First-principles data

DFT-r2SCAN gives GaMgNO (space group Pca21) a 11 component of the elastic stiffness tensor in Voigt notation of 267 GPa, a 12 component of the elastic stiffness tensor in Voigt notation of 110 GPa, a 13 component of the elastic stiffness tensor in Voigt notation of 96.1 GPa, a 22 component of the elastic stiffness tensor in Voigt notation of 245 GPa, a 23 component of the elastic stiffness tensor in Voigt notation of 92.4 GPa and a 33 component of the elastic stiffness tensor in Voigt notation of 279 GPa.
DFT-r2SCAN gives the indium tantalum sulfide InTaS2 (space group P-6m2) a mean on-site interatomic force constant (IFC) for In of 30 N/m, a mean on-site interatomic force constant (IFC) for Ta of 306 N/m and a mean on-site interatomic force constant (IFC) for S of 190 N/m.
HSE06+SOC predicts that the yttrium silver titanium sulfide Y3Ag3TiS8 (space group R-3m) has an intrinsic electrical conductivity divided by the relaxation time at 900 K of 0.00071 ×10¹⁸ per Ω m s.
HSE06+SOC gives TlSe-type thallium monosulfide an intrinsic charge-carrier density (ni, 600 K) of 1.8e+15 per cm³ and an intrinsic charge-carrier density (ni, 900 K) of 1e+17 per cm³.